{"compound": "wurtzite gallium(III) nitride", "system": "Mn_Ga-Sn_Ga, charge 0, spin 5/2, about C1 symmetry, nucleus: Sn with 4 N at 2.00 to 2.05 Å, part of the defect, 3.24 Å from the atom with the most spin", "method": "HSE06 hybrid DFT", "remark": "the isotropic part lacks core polarization", "¹¹⁹Sn isotropic hyperfine parameter [MHz]": -26.0, "anisotropic part (A∥ − a)/2 of the ¹¹⁹Sn hyperfine interaction [MHz]": -1.05}
{"compound": "an extra Zn atom in amorphous La2Si2O7", "system": "charge +2, Fermi level at mid-gap, mean over cells' lowest sites", "method": "r²SCAN+rVV10 on r²SCAN geometries", "remark": "not checked against measurements; a learned potential made the glass", "solution energy referenced to bulk Zn [eV]": -0.84, "E_sol vs. isolated Zn atom [eV]": -2.53}
{"compound": "pristine Cu2O(111)", "system": "surface Cu atom (bonded to 2 H and O, and to C of the adsorbate; 0.7 Å below the adsorbate-free surface's top heavy atom) beside reacted AlEt3 (split into C4H10Al (on Cu and O) and C2H5O (with O from the slab, with no bond to the surface)), surface coverage 0.81 nm⁻²", "method": "HSE06 ΔSCF on r²SCAN+rVV10 geometries", "remark": "its lab check passed, but had no case like this; another termination may be more stable; the surface is metastable, as it has a lower form; other products may be lower; less sure for a transition metal in a compound", "Cu 2p3/2 binding energy shift relative to the substrate peak [eV]": 0.71}
{"compound": "gaseous Si(NC4H8)", "system": "name: (pyrrolidino)silicon", "method": "binary-encounter-Bethe (BEB) theory on Hartree-Fock orbitals with an ωB97M-V threshold", "remark": "this method missed its lab check", "maximum total electron-impact ionization cross section [Å²]": 15.7}